Calculated properties

| Compound | Space group | Case | Method | Remark | Result |
|---|---|---|---|---|---|
| ThTi2O6 | C2/m | +2% uniaxial strain along [001] | SevenNet-l3i5 (machine-learned potential) | - | E(ε) − E(0) 3.303 meV/atom; stress along the uniaxial loading direction (positive for tension) 3.949 GPa |
| tetragonal ZrHfO4 | P-4m2, #115 | +2% biaxial strain in the (001) plane | PET-MAD-S 1.6 (machine-learned potential) | - | E(ε) − E(0) 15.90 meV/atom; average in-plane stress (σxx + σyy)/2 (tensile > 0) 11.04 GPa |
| rhombohedral ZnRuP2 | R3m, #160 | +2.4% biaxial strain in the (0001) plane | PET-OMat-S (machine-learned potential) | - | E(ε) − E(0) 8.000 meV/atom; average in-plane stress (σxx + σyy)/2 (tensile > 0) 3.028 GPa |
| trigonal GaAlN2 | P3m1, #156 | +2% biaxial strain in the (0001) plane | PET-OMat-S (machine-learned potential) | - | E(ε) − E(0) 11.40 meV/atom; average in-plane stress (σxx + σyy)/2 (tensile > 0) 7.881 GPa |
| TiSiO4 | P2 | -1.6% uniaxial strain along [010] | SevenNet-l3i5+D3(BJ) (machine-learned potential) | - | E(ε) − E(0) 0.387 meV/atom; stress along the uniaxial loading direction (positive for tension) -0.530 GPa |
| trigonal ZrNb2MoN4 | P-3m1, #164 | -1% biaxial strain in the (11-20) plane | PET-OMAD-S (machine-learned potential) | - | E(ε) − E(0) 3.739 meV/atom; average in-plane stress (σxx + σyy)/2 (tensile > 0) -5.746 GPa |
| Mn2PBr | Cm | +2% uniaxial strain along [100], other dimensions held | PET-OMat-S (machine-learned potential) | doubtful: it relaxed to a cell whose proportions differ from the given one's by over 8% | E(ε) − E(0) 1.176 meV/atom; stress along the uniaxial loading direction (positive for tension) 1.004 GPa |
| zinc-blende GaSb | F-43m | +2.4% biaxial strain in the (110) plane, other dimensions held | DFT (LDA) | - | E(ε) − E(0) 11.87 meV/atom; average in-plane stress (σxx + σyy)/2 (tensile > 0) 2.852 GPa |
| hexagonal Ta2NbV3N6 | P-6, #174 | +3% biaxial strain in the (0001) plane, other dimensions held | DFT (r2SCAN) | - | E(ε) − E(0) 40.83 meV/atom; average in-plane stress (σxx + σyy)/2 (tensile > 0) 19.90 GPa |
| trigonal ScInAlN3 | P3m1, #156 | -1.5% uniaxial strain along [1-100] | DFT (LDA) | - | E(ε) − E(0) 2.792 meV/atom; stress along the uniaxial loading direction (positive for tension) -5.585 GPa |
| trigonal MgZn3O4 | P3m1, #156 | +1.6% biaxial strain in the (0001) plane, other dimensions held | PET-OMat-S (machine-learned potential) | - | E(ε) − E(0) 5.591 meV/atom; average in-plane stress (σxx + σyy)/2 (tensile > 0) 4.409 GPa |
| rhombohedral CaY2CrO6 | R-3, #148 | -3% biaxial strain in the (0001) plane | PET-OMat-S (machine-learned potential) | - | E(ε) − E(0) 24.99 meV/atom; average in-plane stress (σxx + σyy)/2 (tensile > 0) -10.69 GPa |
| trigonal SiGe | P3m1, #156 | +3.6% uniaxial strain along [11-20], other dimensions held | DFT (LDA) | - | E(ε) − E(0) 13.71 meV/atom; stress along the uniaxial loading direction (positive for tension) 5.730 GPa |
| trigonal Cd3HgS4 | P3m1, #156 | +2% uniaxial strain along [11-20] | MACE-MPA-0+D3(BJ) (machine-learned potential) | - | E(ε) − E(0) 0.918 meV/atom; stress along the uniaxial loading direction (positive for tension) 0.587 GPa |
| luzonite-type In3GaAs4 | P-43m, #215 | -1.5% biaxial strain in the (001) plane | PET-OMat-S (machine-learned potential) | - | E(ε) − E(0) 2.971 meV/atom; average in-plane stress (σxx + σyy)/2 (tensile > 0) -1.143 GPa |
| hexagonal MoSeTe | P-6m2, #187 | +2.25% uniaxial strain along [1-100] | optB88-vdW | - | E(ε) − E(0) 4.561 meV/atom; stress along the uniaxial loading direction (positive for tension) 2.671 GPa |
| monoclinic Cu4In3AlO8 | C2/m, #12 | -0.75% biaxial strain in the (001) plane | DFT (PBEsol) | - | E(ε) − E(0) 1.250 meV/atom; average in-plane stress (σxx + σyy)/2 (tensile > 0) -1.888 GPa |
| monoclinic Cd4Zn4STe7 | Cm, #8 | +1% biaxial strain in the (100) plane | Stillinger-Weber (force field) | - | E(ε) − E(0) 1.499 meV/atom; average in-plane stress (σxx + σyy)/2 (tensile > 0) 0.814 GPa |
| hexagonal indium nitride | - | +1.5% biaxial strain in the (0001) plane, other dimensions held | GFN1-xTB (tight binding) | - | E(ε) − E(0) 4.140 meV/atom; average in-plane stress (σxx + σyy)/2 (tensile > 0) 2.473 GPa |
| NbMoSe4 | - | sheet, -0.8% biaxial strain in its plane | PET-MAD-S 1.6 (machine-learned potential) | - | E(ε) − E(0) 1.482 meV/atom; mean in-plane 2D stress (positive = tensile) -0.891 N/m |
| MgZnO2 | P3m1 | +1.5% biaxial strain in the (0001) plane | LDA+U | - | E(ε) − E(0) 2.692 meV/atom; average in-plane stress (σxx + σyy)/2 (tensile > 0) 2.680 GPa |
| BiSb5Te9 | - | isolated sheet, -2% uniaxial strain in its plane, at right angles to a shortest lattice vector | PET-OMat-S+D3(BJ) (machine-learned potential) | - | E(ε) − E(0) 1.774 meV/atom; 2D uniaxial stress σ (positive in tension) -0.888 N/m |
| monoclinic Hg3Zn5Se8 | Pm, #6 | +2% biaxial strain in the (001) plane, other dimensions held | DFT (PBE) | - | E(ε) − E(0) 6.780 meV/atom; average in-plane stress (σxx + σyy)/2 (tensile > 0) 2.093 GPa |
| rhombohedral NaLiTaNbO6 | R3, #146 | +3.6% uniaxial strain along [0001] | DFT (PBE) | - | E(ε) − E(0) 0.746 meV/atom; stress along the uniaxial loading direction (positive for tension) 0.805 GPa |